BaZn(CN2)2(010) surface (Pbca), N termination above Ba, from the bulk band edges | DFT (r2SCAN) | electron affinity 0.7 eV
Rb3Er(PO4)2(0001) surface (P-3m1), half a plane of Rb termination above O, from the bulk band edges | DFT (r2SCAN) (remark: 4f levels left out) | electron affinity -0.4 eV
KEuPdO3(100) surface (C2/m), O termination above EuO, from the bulk band edges | DFT (r2SCAN) | electron affinity 3.1 eV
C4H4BrCsN2O3(100) surface (P21/c), H termination above H and O, from the bulk band edges | hybrid DFT (HSE06) | electron affinity 1.9 eV
MgGeSb2 (I-42d), (101) surface, ending in half a plane of Sb over Mg, from the bulk band edges | r2SCAN+rVV10 | electron affinity 3.7 eV
spinel MnCr2S4 (Fd-3m), (100) surface, ending in half a plane of Mn over 2 S, from the bulk band edges | hybrid DFT (HSE06) | electron affinity 4.7 eV
Sb2S3(001) surface (C2/m), S termination above Sb, from the bulk band edges | r2SCAN+rVV10 | electron affinity 4.7 eV
RuAsTe(100) surface (P21/c), Te termination above Ru, from the bulk band edges | hybrid DFT (HSE06) | electron affinity 3.8 eV